First-principles data

crystal; space group; case; theory; remark; largest atomic moment, m_max [Bohr magnetons]; algebraically smallest magnetic moment on any atom (largest moment defined as positive) [Bohr magnetons]; Σμ_i over all atoms in the 10-atom cell [Bohr magnetons]
Co; P63/mmc, No. 194; freestanding [10-10]-oriented nanowire, 0.56 nm in diameter,, 10-atom repeat unit; r2SCAN on rescaled PBEsol geometries; a lower magnetic state may have been missed; 2.10; 1.95; 20.12